At the DFT-r2SCAN level, Ru interstitial in a-Al₂SiO₅ (mean over cells' lowest sites) (remark: not checked against measurements; a learned potential made the glass) shows a (+2/+3) level relative to the valence band maximum of 0.64 eV, a (+1/+2) level relative to the valence band maximum of 1.70 eV, a (0/+1) level relative to the valence band maximum of 2.30 eV and a (-1/0) level relative to the valence band maximum of 3.46 eV.
At the DFT-r2SCAN level, the Sn–vacancy pair in c-Si (net spin 2 μB at charge 0 and 1 μB at charge -1) (remark: it has rearranged away from the named sites; the spin is unsure; this method missed its lab check) shows a (-1/0) level relative to the valence band maximum of 0.48 eV and a (-1/0) level's depth below the conduction band minimum of 0.29 eV.
At the DD-RSH-CAM + a hydrogenic model with r2SCAN's band mass level, interstitial Zn in In4AsP3 in P-43m (an ordered alloy) (remark: a lower state may be missing; not converged with the cell's size; this method missed its lab check) shows a (0/+1) level relative to the valence band maximum of 1.18 eV and a (0/+1) level's depth below the conduction band minimum of 0.00 eV.
At the DFT-HSE06 level, Ta_Hf defect in a free-standing 1T-HfS₂ monolayer (remark: such values missed their lab check) shows a (0/+1) level relative to the valence band maximum of 1.49 eV, a (0/+1) level's depth below the conduction band minimum of 0.69 eV, an ε(+1/0) − E_vac of -5.57 eV, a (-1/0) level relative to the valence band maximum of 2.05 eV, a (-1/0) level's depth below the conduction band minimum of 0.13 eV and an ε(0/-1) − E_vac of -5.01 eV.
At the DFT-HSE06 level, substitutional S on the O site in bixbyite In₂O₃ in Ia3̄ (net spin 0 μB at charge +2 and 1 μB at charge +1) (remark: one charge is never the lowest (negative U)) shows a (+1/+2) level relative to the valence band maximum of 2.08 eV and a (+1/+2) level's depth below the conduction band minimum of 0.53 eV.
At the rev-vdW-DF2 level, an adatom of Ti on free-standing monolayer 1T-SnSe2 (remark: depends on the cell's size; a carrier spreads over the cell; such values missed their lab check) shows a (+1/+2) level relative to the valence band maximum of -0.17 eV, a (+1/+2) level's depth below the conduction band minimum of 0.88 eV and an ε(+2/+1) − E_vac of -6.35 eV.
At the DD-RSH-CAM level, a P interstitial in monoclinic ZrO₂ (remark: a lower state may be missing; this method missed its lab check) shows a (+1/+3) level relative to the valence band maximum of 4.02 eV, a (+1/+3) level's depth below the conduction band minimum of 2.27 eV, a (-1/+1) level relative to the valence band maximum of 4.87 eV, a (-1/+1) level's depth below the conduction band minimum of 1.41 eV, a (-3/-1) level relative to the valence band maximum of 5.09 eV and a (-3/-1) level's depth below the conduction band minimum of 1.20 eV.
At the DFT-HSE06 level, interstitial oxygen in amorphous indium gallium oxide (In:Ga = 1:5) (at a site where it rests at charge 0 as a peroxide ion, with O bonded to Ga at 1.93 Å, Ga at 2.01 Å, and O bonded to Ga at 1.94 Å, Ga at 2.18 Å) (remark: a learned potential made the glass; not checked against measurements, and a related check on crystals missed; one site in one model) shows a (-2/0) level relative to the valence band maximum of 1.77 eV.
According to dielectric-dependent range-separated hybrid r2SCAN, Zr_Se defect in a free-standing 1T-ZrSe₂ monolayer (remark: such values missed their lab check) has a (-2/-1) level relative to the valence band maximum of 1.84 eV, a (-2/-1) level's depth below the conduction band minimum of -0.02 eV and an ε(-1/-2) − E_vac of -4.65 eV.
According to DFT-r2SCAN, substitutional In on the Si site in 4H-SiC (on the hexagonal site of Si, net spin 1 μB at charge 0 and 0 μB at charge -1) (remark: this method missed its lab check) has a (-1/0) level relative to the valence band maximum of 0.22 eV and a (-1/0) level's depth below the conduction band minimum of 2.38 eV.
At the DD-RSH-CAM level, substitutional C on the Al site in Al₇GaN₈ in Cm (an ordered alloy, on the 4b site with 4 N neighbours at a mean 1.89 Å) (remark: this method missed its lab check) shows a (0/+1) level relative to the valence band maximum of 4.25 eV, a (0/+1) level's depth below the conduction band minimum of 1.74 eV, a (-1/0) level relative to the valence band maximum of 4.69 eV and a (-1/0) level's depth below the conduction band minimum of 1.30 eV.
At the DFT-HSE06 level, substitutional As on the Pb site in tetragonal TiPbO₃ (remark: the host's gap is unsure; this method missed its lab check) shows a (0/+1) level relative to the valence band maximum of 2.77 eV and a (0/+1) level's depth below the conduction band minimum of 0.38 eV.
At the r2SCAN with HSE06 band edges + a polaron self-interaction correction level, Si on N's site in wurtzite AlN in P63mc (remark: may be too deep; the host's gap may be too narrow; this method missed its lab check) shows a (-1/0) level relative to the valence band maximum of 3.06 eV and a (-1/0) level's depth below the conduction band minimum of 2.54 eV.
According to DFT-HSE06, Si-substitutional N in freestanding ML MoSi₂N₄ (remark: the carrier is lower when delocalised; such values missed their lab check) has a (0/+1) level relative to the valence band maximum of -0.32 eV, a (0/+1) level's depth below the conduction band minimum of 2.60 eV and an ε(+1/0) − E_vac of -6.11 eV.
According to DFT-HSE06, iron interstitial embedded in the layer of an unsupported 2H-WSe₂ monolayer (remark: the same atoms are lower as another defect; such values missed their lab check) has a (+1/+2) level relative to the valence band maximum of -0.45 eV, a (+1/+2) level's depth below the conduction band minimum of 2.53 eV, an ε(+2/+1) − E_vac of -5.93 eV, a (0/+1) level relative to the valence band maximum of 0.64 eV, a (0/+1) level's depth below the conduction band minimum of 1.43 eV and an ε(+1/0) − E_vac of -4.83 eV.
At the G0W0@r2SCAN + r2SCAN relaxation energies level, a B interstitial in Si₂CN₄ in Aea2 (remark: a lower state may be missing; an unsure finite-size correction; the carriers may be the host's own; a charge may not be stable; the host's gap may be too narrow; not converged with the cell's size; not checked against measurements) shows a (-3/-2) level relative to the valence band maximum of 5.50 eV.
According to DD-RSH-CAM, S on O's site in HfZrO4 in P-1 (an ordered alloy, on the 2i site with 1 Hf + 2 Zr + 1 O neighbours at a mean 2.20 Å) (remark: an unsure finite-size correction) has a (+4/+6) level relative to the valence band maximum of 2.00 eV and a (+4/+6) level's depth below the conduction band minimum of 4.52 eV.
According to DFT-HSE06, substitutional N on the O site in tetragonal perovskite TiBaO₃ (on the 2c site with 2 Ti neighbours at a mean 1.99 Å) (remark: the perfect host is probably unstable at 0 K; the host's gap is unsure; not checked against measurements) has a (-1/+2) level relative to the valence band maximum of 1.56 eV and a (-1/+2) level's depth below the conduction band minimum of 1.81 eV.
According to rev-vdW-DF2, C on S's site in free-standing monolayer 1T-SnS2 (remark: such values missed their lab check) has a (-1/0) level relative to the valence band maximum of 1.55 eV, a (-1/0) level's depth below the conduction band minimum of -0.07 eV and an ε(0/-1) − E_vac of -5.39 eV.
According to DFT-HSE06, a H interstitial adjacent to a N vacancy defect in wurtzite GaN (net spin 1 μB at charge +1 and 0 μB at charge 0) (remark: one charge is never the lowest (negative U)) has a (0/+1) level relative to the valence band maximum of 2.06 eV and a (0/+1) level's depth below the conduction band minimum of 1.15 eV.
According to DFT-r2SCAN, N on O's site in amorphous Ga-Zn oxide (Ga:Zn = 1:5) (at an O site originally bonded to Ga at 1.82 Å, Zn at 1.94 Å, Zn at 2.07 Å, Zn at 2.11 Å) (remark: a learned potential made the glass; not checked against measurements, and a related check on crystals missed; one site in one model; includes a lasting rearrangement of the glass) has a (-1/+1) level relative to the valence band maximum of 0.72 eV.
According to DFT-HSE06, O-substitutional N in freestanding ML SnO (remark: the defect holds the carrier little better than the perfect sheet does; an unsure charge correction; such values missed their lab check) has a (-2/-1) level relative to the valence band maximum of 4.52 eV, a (-2/-1) level's depth below the conduction band minimum of -0.53 eV and an ε(-1/-2) − E_vac of -1.58 eV.
At the r2SCAN+rVV10 level, Bi on Se's site in free-standing monolayer SnSe (puckered) (remark: such values missed their lab check) shows a (0/+1) level relative to the valence band maximum of 0.20 eV, a (0/+1) level's depth below the conduction band minimum of 1.19 eV, an ε(+1/0) − E_vac of -4.46 eV, a (-1/0) level relative to the valence band maximum of 0.53 eV, a (-1/0) level's depth below the conduction band minimum of 0.86 eV and an ε(0/-1) − E_vac of -4.12 eV.
At the r2SCAN+rVV10 on r2SCAN geometries level, Cu interstitial in a-Y₂O₃ (mean over cells' lowest sites) (remark: not checked against measurements; a learned potential made the glass; charge or spin leaves the guest in some cells) shows a (-1/+1) level relative to the valence band maximum of 3.33 eV.
At the G0W0@r2SCAN + r2SCAN+rVV10 relaxation energies level, a Ni interstitial in wurtzite CdSe in P6₃mc (remark: a lower state may be missing; spin-orbit coupling matters here, and is left out; less sure for a partly filled d or f shell; a doubtful quasiparticle; not converged with the cell's size; not checked against measurements) shows a (0/+1) level relative to the valence band maximum of 2.12 eV.
At the DFT-r2SCAN level, S on a lattice site in diamond-cubic Ge (net spin 0 μB at charge +2 and 1 μB at charge +1) (remark: this method missed its lab check) shows a (+1/+2) level relative to the valence band maximum of 0.03 eV and a (+1/+2) level's depth below the conduction band minimum of 0.42 eV. In experiments on Ge (Fd-3m), the defect level below the conduction band is 590 meV, or 0.59 eV (for S, double donor, singly ionised state D+ (+/++), substitutional).
At the DFT-HSE06 level, a Si vacancy defect in zincblende SiGe (an ordered alloy, in its lowest form at each charge) (remark: the spin is unsure; not checked against measurements) shows a (0/+1) level relative to the valence band maximum of 0.13 eV, a pressure coefficient of the energy separation from the VBM up to the (+1/0) level of -71 meV/GPa and a rate of change with pressure of E_C − E_T for the (+1/0) level of 53 meV/GPa.
According to DD-RSH-CAM, Ca on In's site in ZnInGaO4 in R3m (remark: a lower state may be missing; the carriers may be the host's own; a charge may not be stable; the host's gap may be too wide; this method missed its lab check) has a (0/+1) level relative to the valence band maximum of 1.21 eV and a (0/+1) level's depth below the conduction band minimum of 3.26 eV.
According to DD-RSH-CAM, interstitial Au in β-Ga2O3 in C2/m (remark: a lower state may be missing; spin-orbit coupling matters here, and is left out; less sure for a partly filled d or f shell; the host's gap may be too wide; this method missed its lab check) has a (+1/+3) level relative to the valence band maximum of 2.21 eV and a (+1/+3) level's depth below the conduction band minimum of 3.53 eV.
At the r2SCAN with HSE06 band edges + a polaron self-interaction correction level, substitutional Mg on the Ge site in rutile GeO₂ (remark: the host's gap may be too narrow) shows a (-2/-1) level relative to the valence band maximum of 1.32 eV and a (-2/-1) level's depth below the conduction band minimum of 2.43 eV.
At the DFT-HSE06 level, substitutional Ge on the Se site in monoclinic As₂Se₃ in P2₁/c (on the 4e site with 2 As neighbours at a mean 2.43 Å) shows a (0/+2) level relative to the valence band maximum of 0.51 eV and a (0/+2) level's depth below the conduction band minimum of 1.54 eV.
According to DFT-HSE06, an O vacancy defect in Si₂N₂O in Cmc2₁ (in its lowest form at each charge) (remark: not checked against measurements) has a (-1/0) level relative to the valence band maximum of 5.72 eV, a pressure coefficient of the energy separation from the VBM up to the (0/-1) level of 22 meV/GPa and a rate of change with pressure of E_C − E_T for the (0/-1) level of 36 meV/GPa.